1. Hf₂Ta₃As₄ [Cm, no. 8]: PET-MAD-S 1.6 (machine-learned potential) shear modulus (Hill average) 60.56 GPa, Young's modulus (Hill average) 152.8 GPa, Poisson's ratio (Hill average) 0.262, longitudinal speed of sound in a polycrystal 4.089 km/s, transverse speed of sound in a polycrystal 2.323 km/s, elastic Debye temperature 284.6 K
2. U2N2Te [P-3m1]: MACE-MPA-0 (machine-learned potential) shear modulus (Hill average) 59.36 GPa, Young's modulus (Hill average) 152.1 GPa, elastic constant C11 189.6 GPa, elastic constant C12 84.62 GPa, elastic constant C13 73.24 GPa, elastic constant C33 202.4 GPa
3. Mn5In2Al [I4/mmm]: MACE-MPA-0 (machine-learned potential) (remark: doubtful: it relaxed to a cell whose proportions differ from the given one's by over 8%) shear modulus (Hill average) 51.01 GPa, Young's modulus (Hill average) 131.4 GPa, elastic constant C11 173.4 GPa, elastic constant C12 42.05 GPa, elastic constant C13 92.31 GPa, elastic constant C33 131.7 GPa
4. ordered PbS₀.₈Se₀.₂ [I4/m, no. 87]: DFT-PBEsol shear modulus (Hill average) 32.11 GPa, Young's modulus (Hill average) 81.50 GPa, elastic constant C11 129.3 GPa, elastic constant C12 31.77 GPa, elastic constant C13 15.01 GPa
5. LaPd [Pnma]: PET-OMat-S (machine-learned potential) shear modulus (Hill average) 15.79 GPa, Young's modulus (Hill average) 43.89 GPa, Poisson's ratio (Hill average) 0.389, longitudinal speed of sound in a polycrystal 3.318 km/s, transverse speed of sound in a polycrystal 1.412 km/s, elastic Debye temperature 161.0 K
6. Hf₄SnS₃Se₇ [P3m1, no. 156]: PET-MAD-S 1.6+D3(BJ) (machine-learned potential) shear modulus (Hill average) 21.70 GPa, Young's modulus (Hill average) 54.21 GPa, elastic constant C11 121.5 GPa, elastic constant C12 27.80 GPa, elastic constant C13 10.91 GPa, elastic constant C33 37.58 GPa
7. LiSr₂RuO₆ [I4/m, no. 87]: SevenNet-0 (machine-learned potential) shear modulus (Hill average) 31.92 GPa, Young's modulus (Hill average) 86.21 GPa, elastic constant C11 150.2 GPa, elastic constant C12 60.56 GPa, elastic constant C13 79.44 GPa, elastic constant C33 124.4 GPa
8. TaRuNiPt [Pmmm, no. 47]: SevenNet-0 (machine-learned potential) shear modulus (Hill average) 61.47 GPa, Young's modulus (Hill average) 170.6 GPa, Poisson's ratio (Hill average) 0.388, longitudinal speed of sound in a polycrystal 4.672 km/s, transverse speed of sound in a polycrystal 2.001 km/s, elastic Debye temperature 276.2 K
9. ordered Mg₀.₂₅Zn₀.₇₅Se [Cc, no. 9]: PET-OMAD-S (machine-learned potential) shear modulus (Hill average) 22.32 GPa, Young's modulus (Hill average) 59.20 GPa, highest zone-centre vibration of the computed cell 300.9 cm⁻¹, energy relative to the Cm order with 42% unlike pairs -1.337 meV/atom, Poisson's ratio (Hill average) 0.326, longitudinal speed of sound in a polycrystal 4.254 km/s
10. CaTiS₃ (calcium titanium sulfide) [Pm3̄m, no. 221]: SevenNet-l3i5 (machine-learned potential) shear modulus (Hill average) 26.12 GPa, Young's modulus (Hill average) 70.96 GPa, elastic constant C11 141.3 GPa, elastic constant C12 54.74 GPa, elastic constant C44 18.40 GPa, Poisson's ratio (Hill average) 0.358
11. Nb3Co2PdSi3 [P3m1]: SevenNet-l3i5 (machine-learned potential) shear modulus (Hill average) 32.86 GPa, Young's modulus (Hill average) 92.08 GPa, elastic constant C11 191.5 GPa, elastic constant C12 140.3 GPa, elastic constant C13 137.1 GPa, elastic constant C33 186.3 GPa
12. Co₂Hf₃Ge₄ [C2/m, no. 12]: PET-OMat-S (machine-learned potential) shear modulus (Hill average) 56.89 GPa, Young's modulus (Hill average) 150.5 GPa, Poisson's ratio (Hill average) 0.323, longitudinal speed of sound in a polycrystal 4.506 km/s, transverse speed of sound in a polycrystal 2.304 km/s, elastic Debye temperature 303.4 K
13. antiperovskite Fe₃CuN: PET-OMat-S (machine-learned potential) shear modulus (Hill average) 43.54 GPa, Young's modulus (Hill average) 113.8 GPa, elastic constant C11 196.6 GPa, elastic constant C12 49.00 GPa, elastic constant C44 30.13 GPa, Poisson's ratio (Hill average) 0.307
14. Ta₅W₂ [I4/mmm, no. 139]: PET-OMAD-S (machine-learned potential) shear modulus (Hill average) 52.35 GPa, Young's modulus (Hill average) 144.7 GPa, elastic constant C11 279.4 GPa, elastic constant C12 178.8 GPa, elastic constant C13 162.9 GPa, elastic constant C33 265.1 GPa
15. LiAg3 [Pm-3m]: MACE-MPA-0 (machine-learned potential) shear modulus (Hill average) 23.43 GPa, Young's modulus (Hill average) 62.47 GPa, elastic constant C11 77.75 GPa, elastic constant C12 54.73 GPa, elastic constant C44 37.57 GPa, Poisson's ratio (Hill average) 0.333
16. La₂Hf₂O₅Se₂ [I4/mmm, no. 139]: SevenNet-0 (machine-learned potential) shear modulus (Hill average) 40.68 GPa, Young's modulus (Hill average) 106.2 GPa, elastic constant C11 168.3 GPa, elastic constant C12 52.34 GPa, elastic constant C13 65.58 GPa, elastic constant C33 123.4 GPa
17. SrPtTeO₆ [P312, no. 149]: DFT-PBEsol shear modulus (Hill average) 45.91 GPa, Young's modulus (Hill average) 120.2 GPa, elastic constant C11 218.4 GPa, elastic constant C12 115.2 GPa, elastic constant C13 63.08 GPa
18. CaZrO₃ (calcium zirconate) [P4/mbm, no. 127]: rigid-ion Morse (force field) shear modulus (Hill average) 99.04 GPa, Young's modulus (Hill average) 250.7 GPa, elastic constant C11 259.3 GPa, elastic constant C12 157.7 GPa, elastic constant C13 74.66 GPa, elastic constant C33 491.1 GPa; vs measured: CaZrO3 (Pnma): Young's modulus 180 GPa (ceramic)
19. ordered AlAs₀.₈Sb₀.₂ [I4̄, no. 82]: PET-OMAD-S (machine-learned potential) shear modulus (Hill average) 35.23 GPa, Young's modulus (Hill average) 89.07 GPa, elastic constant C11 102.6 GPa, elastic constant C12 39.10 GPa, elastic constant C13 47.32 GPa, elastic constant C33 94.08 GPa
20. HfH₂S₂ [C2/m, no. 12], using the HfH₂Se₂ cell parameters: r2SCAN+D3(BJ) shear modulus (Hill average) 12.57 GPa, Young's modulus (Hill average) 28.27 GPa
21. MnCu2 [P21/m]: SevenNet-l3i5 (machine-learned potential) (remark: doubtful: it relaxed to a cell whose proportions differ from the given one's by over 8%) shear modulus (Hill average) 34.12 GPa, Young's modulus (Hill average) 91.54 GPa, highest zone-centre vibration of the computed cell 251.2 cm⁻¹, Poisson's ratio (Hill average) 0.341, longitudinal speed of sound in a polycrystal 4.218 km/s, transverse speed of sound in a polycrystal 2.070 km/s
22. BeMn₂Se₂Te [P3m1, no. 156]: MACE-MPA-0 (machine-learned potential) (remark: not the ground state) shear modulus (Hill average) 18.46 GPa, Young's modulus (Hill average) 48.98 GPa, elastic constant C11 76.88 GPa, elastic constant C12 34.21 GPa, elastic constant C13 29.98 GPa, elastic constant C33 81.27 GPa
23. ScInGaCoO₆ [R3, no. 146]: PET-OMat-S (machine-learned potential) shear modulus (Hill average) 83.21 GPa, Young's modulus (Hill average) 215.6 GPa, elastic constant C11 299.4 GPa, elastic constant C12 142.0 GPa, elastic constant C13 111.2 GPa, elastic constant C33 261.6 GPa
24. MnPd₂Li [Fm3̄m, no. 225]: MACE-MPA-0 (machine-learned potential) shear modulus (Hill average) 36.87 GPa, Young's modulus (Hill average) 98.18 GPa, elastic constant C11 116.9 GPa, elastic constant C12 87.25 GPa, elastic constant C44 66.70 GPa, Poisson's ratio (Hill average) 0.332